1. gaseous Mo(Me-amd)2⁺, quartet, cation of: bis(N,N'-dimethylacetamidinato)molybdenum: ωB97X-D3(BJ) zero-point energy correction 7.200 eV